Computed values

formula & space group & system & theory & remark & result \\
\hline
Co2Ga3 & P-3m1 & -1% uniaxial strain along [0001] & r2SCAN meta-GGA & - & theoretical energy band gap 0.00 eV \\
KMnBiCl6 & P312 & - & r2SCAN meta-GGA & - & formation energy per atom -1.57 eV atom⁻¹ \\
Ru$_{4}$CoNi$_{3}$ & No. 44 & - & DFT (PBEsol) & - & distance from Ru to its farthest first-shell neighbor 2.616 angstrom \\
magnesium tetraboride & No. 62 & +1.2% (100) biaxial strain & SCAN+rVV10 & - & m$_{h}$* (harmonic average over directions) 0.302 m0 \\
MgIr$_{2}$Sn$_{2}$ & No. 129 & - & DFT (PBEsol) & doubtful & electronic density of states near the Fermi level (within about 0.2 eV) 0.301 states/eV per atom \\
BaYCuTe$_{2}$Se & No. 36 & - & r2SCAN meta-GGA & - & m$_{h}$* (harmonic average over directions) 0.407 m0 \\
ZrSnTe$_{4}$ & No. 36 & +2.25% [010] uniaxial strain & HSE06+D3 & - & distance from Te to its farthest first-shell neighbor 3.079 angstrom \\
B19 WIr & - & - & HSE06 hybrid DFT & - & incompressibility 375 GPa \\
AlAg$_{3}$ & No. 221 & - & DFT-LDA & - & formation energy per atom -0.10 eV atom⁻¹ \\
CsCrTe$_{2}$ & No. 160 & (0001) biaxial strain, ε$_{∥}$ = +1%, ε$_{⊥}$ = 0 & DD-r2SCANH & - & highest spin magnetic moment among all atomic sites 3.428 μB \\
C$_{6}$F$_{8}$O$_{4}$ & No. 2 & +3% [100] uniaxial strain & PBEsol+D3(BJ) & doubtful & conduction-band effective mass 6.51 m0 \\
Co$_{2}$Al$_{2}$Si & No. 164 & - & DFT-LDA & doubtful: it includes the strain energy of another functional's geometry & formation energy per atom -0.63 eV atom⁻¹ \\